MS0 gives OsCaBaO6 [P3, #143] a ΔH_f of -1.95 eV atom⁻¹.
DFT-LDA gives Al [I4/mmm, #139] (remark: doubtful) a mean carrier speed at the Fermi energy of 14.76 10⁵ m/s.